Calculated properties

We ran harmonic transition-state theory on RPBE//rev-vdW-DF2 on the reaction Al(dmap)I* → Al(dmap)* + I* on Al/Cu-terminated η2-CuAl(001) (axes b < c < a) (dmap: 1-dimethylamino-2-propoxide) (remark: the saddle has no imaginary mode on a rigid slab; a lower minimum than the products' lies just after the saddle) and found that its lg(k<sub>rev</sub>/s⁻¹) at 300 °C, site-normalised, unit coverages is 9.1.
When the band of the symmetric C-H stretch of CH3 bonded to Si (2 modes per cell) at the reacting site before the step O-H* + O-SiMe2(NMe2)* → (O)2SiMe2* + HNMe2 (earlier: SiMe2(NMe2)2 binds at O-H and loses NMe2 as HNMe2) on (0001)-oriented α-Al<sub>2</sub>O<sub>3</sub> with a hydroxylated surface (15.3 bridging OH sites/nm²) (lateral cell size 1.4 nm²) is calculated with DFT-PBEsol (remark: such values missed their lab check in r2SCAN+rVV10), the intensity-weighted centroid of the harmonic frequencies is 2941 cm^-1.
We ran HSE06 on r2SCAN geometries on an O atom (bonded to 2 In and 1 Ga at 1.86 to 2.08 Å) in amorphous indium gallium zinc oxide with an atomic ratio of In:Ga:Zn = 3:1:1 (defect-free quenched configuration #7) (remark: such values missed their lab check; a learned potential made the glass) and found that its electric quadrupole coupling constant C_Q of the O-17 nucleus is 6.46 MHz.
We ran B3LYP-D4/C-PCM on the aqueous oxidation of the Si-Ge bond of Si(GeH3)(SiH3)(OH)-GeH3 (a cluster model of SiGe) by H2O2 (3 further explicit waters, etchant at 1 mol/L, multistep oxidation) (remark: this method missed its lab check; ωB97M-V's barriers for Ge and SiGe are far above those from measured etch rates) and found that its increase in Gibbs energy at 25 °C across the pair of points setting the barrier in ωB97M-V is 94.9 kJ/mol.
When an O atom (bonded to 2 In, 1 Ga and 1 Zn; 3.27 Å from the defect) at an O vacancy (charge 0; the missing O was bonded to 2 In and 1 Ga; nearest metals In at 1.5 Å, Ga at 1.7 Å, Zn at 2.5 Å, In at 2.7 Å and Ga at 3.0 Å) in low-density a-InGaZnO<sub>4</sub> model with ρ = 4.75 g·cm⁻³ is calculated with DFT-r2SCAN (remark: such values missed their lab check; a learned potential made the glass; includes a lasting rearrangement of the glass), the electric quadrupole coupling constant C_Q of the O-17 nucleus is 4.25 MHz and the quadrupolar asymmetry is 0.46.
We ran DD-PBE0 on HSE06 geometries on substitutional sulfur on the carbon site paired with substitutional magnesium on the silicon site (S<sub>C</sub>–Mg<sub>Si</sub>) in 4H-SiC (4H polytype, charge +1, spin 1/2, on the quasi-cubic site of C and the quasi-cubic site of Si, about C1 symmetry, nucleus: S with 3 Si at 2.16 to 2.17 Å and 1 Mg at 2.36 Å, part of the defect, 3.29 Å from the atom with the most spin) and found that its ³³S NQCC is 12.4 MHz and its spin-up minus spin-down electron count in the atom's Voronoi cell is 0.005 electrons.
We ran r2SCAN+rVV10 on the band of the O-H stretch of hydrogen-bonded OH bonded to Si (one mode per cell) at the reacting site before the step O-MoCl3(OH)* + H2O → O-MoCl2(OH)2* + HCl (earlier: MoCl5 binds at O-H and loses Cl as HCl, then H2O replaces the grafted group's Cl with OH, releasing HCl) on hydroxylated α-cristobalite SiO<sub>2</sub>(101) (single silanols, 4.9 OH/nm²) (lateral cell size 1.6 nm²) (remark: not checked against measurements) and found that its IR intensity per cell with the field normal to the surface is 120 km/mol.
We ran HSE06 on r2SCAN+rVV10 geometries on Hf<sub>0.5</sub>Zr<sub>0.5</sub>O<sub>2</sub>:Ba,Nb (6.25 and 12.5 cat%, respectively) in the monoclinic P21/c phase (zero pressure, one Hf<sub>13</sub>Zr<sub>13</sub>Nb<sub>4</sub>Ba<sub>2</sub>O<sub>64</sub> SQS) (remark: not checked against measurements; the monoclinic phase is strongly distorted) and found that its energy difference from the polar Pca2_1 phase, E − E(Pca2_1) is -85.4 meV per formula unit.
When an In atom (bonded to 6 O at 2.10 to 2.42 Å) in amorphous indium-zinc oxide (5:1 In:Zn) (defect-free quenched configuration #5) is calculated with HSE06 on r2SCAN geometries (remark: such values missed their lab check, which had only other elements; a learned potential made the glass; the sign means little, as η is near 1), the QCC C_Q for In-115 is 186 MHz.
We ran r2SCAN ΔSCF on r2SCAN+rVV10 geometries on a surface O atom (bonded to 3 Ti, and to Cl of the adsorbate; 0.5 Å below the adsorbate-free surface's top heavy atom) beside intact adsorbed ClF3 on bare anatase TiO2(101) (coverage 0.86 per nm²) (remark: its lab check passed, but had no case like this; at best metastable, as a reacted form is lower) and found that its binding energy E<sub>b</sub> of the oxygen 1s level with respect to the vacuum level of the surface without adsorbates (calibrated to one measured line) is 536.47 eV, its O 1s core-level shift with respect to the substrate line is 0.89 eV, its initial-state component of the O 1s binding energy shift with respect to the substrate line is 0.80 eV and its screening component of the substrate-referenced oxygen 1s binding-energy shift is 0.09 eV.
When the transformation of HOCl plus SiH(GeH<sub>3</sub>)<sub>3</sub> into HCl plus SiH(GeH<sub>3</sub>)<sub>2</sub>(OGeH<sub>3</sub>) under aqueous conditions (un-ionized molecules at 1 M in pure water, without explicit solvation) is calculated with ωB97M-V/SMD//B3LYP-D4 (remark: checked against only a few measurements), the reaction free energy at 25 °C is -323.3 kJ/mol and the Δ<sub>r</sub>E (electronic) is -326.7 kJ/mol.
We ran DFT-r2SCAN on an O vacancy holding one H (charge +1) in amorphous indium gallium zinc oxide with an atomic ratio of In:Ga:Zn = 2:3:1 (remark: not checked against measurements; a learned potential made the glass; without the cell's charged background, about 0.2 eV higher per unit of positive charge; with the core hole its sign may differ; some sites include a lasting rearrangement of the glass) and found that its average over 24 defect sites of the mean initial-state O 1s core-level binding-energy shift of O atoms within 4 Å of the defect, relative to the same atoms without the defect is 0.09 eV, its initial-state O 1s BE shift (avg. over O within 4 Å of the defect vs. same atoms without it, min. of 24 sites) is -0.11 eV and its initial-state ΔE<sub>B</sub>(O 1s) (mean for the defect's O neighbors within 4 Å, referenced to the same atoms in the defect-free cell, highest of 24 sites) is 0.39 eV.